Computed values

At the r2SCAN+rVV10 level, tetraisopropoxohafnium adsorbed on a full inhibitor layer of butanethiol (bound by BuSH → C4H9* + S* + ½ H2; 2.7 per nm²), less one molecule per cell, on bare W(110) (1.48 nm² cell) (remark: not checked against measurements) shows a molecular E_ads, negative for exothermic adsorption of -2.14 eV.

At the ωB97M-V//r2SCAN+rVV10 level, MoO2Cl2 adsorbed on a full inhibitor layer of CF3COOH (bound by CF3COOH + OH* → C2O2F3* + H2O; 3.4 per nm²) on amorphous SiO2 with 4.1 OH per nm² (1.45 nm² cell) (remark: not checked against measurements; one patch of a glass that a learned potential made; the slab has a lower form) shows a molecular E_ads, negative for exothermic adsorption of -0.48 eV.

According to rev-vdW-DF2//r2SCAN+rVV10, butanal adsorbed on NH₂/NH-terminated amorphous Si₃N₄ (4.3 NH₂/nm², 4.3 NH/nm²) (cell footprint 1.16 nm²) (remark: not checked against measurements; one patch of a glass that a learned potential made; the slab has a lower form) has a molecular E_ads, negative for exothermic adsorption of -0.63 eV.

According to r2SCAN+rVV10, ethanethiol adsorbed on clean TiN (100) facet (cell footprint 1.16 nm²) (remark: not checked against measurements) has a molecular E_ads, negative for exothermic adsorption of -0.85 eV.

According to ωB97M-V//r2SCAN+rVV10, bis(ethylcyclopentadienyl)ruthenium adsorbed on a full inhibitor layer of acetylacetone (enol) (bound by Hacac + OH* → C5H7O2* + H2O; 3.6 per nm²), less one molecule per cell, on amorphous Al₂O₃ with 7.2 OH per 100 Å² of surface (cell footprint 1.11 nm²) (remark: not checked against measurements; one patch of a glass that a learned potential made; the slab has a lower form) has a molecular E_ads, negative for exothermic adsorption of -0.87 eV.

At the rev-vdW-DF2//r2SCAN+rVV10 level, (cyclopentadienyl)tris(dimethylamido)hafnium adsorbed on a full inhibitor layer of diethyl sulfide (bound by Et2S → C2H5S* + C2H5*; 2.5 per nm²) on bare Ru(0001) (1.57 nm² cell) (remark: not checked against measurements) shows a molecular E_ads, negative for exothermic adsorption of -0.77 eV.

According to HSE06-D3(BJ)//r2SCAN+rVV10, (cyclopentadienyl)tris(dimethylamido)hafnium adsorbed on a full inhibitor layer of butylamine (bound by BuNH2 + OH* → C4H10N* + H2O; 4.2 per nm²) on amorphous HfO₂ with 6.7 OH per 100 Å² of surface (cell footprint 1.19 nm²) (remark: not checked against measurements; one patch of a glass that a learned potential made) has a molecular E_ads, negative for exothermic adsorption of -0.84 eV.

According to r2SCAN+rVV10, MoOCl4 adsorbed on a full inhibitor layer of butanal (bound by butanal → C4H7O* + ½ H2; 5.9 per nm²) on pristine Mo(110) (cell footprint 1.54 nm²) (remark: not checked against measurements; the adsorbed precursor is ionized, so this holds only at about one per cell) has a molecular E_ads, negative for exothermic adsorption of -2.09 eV.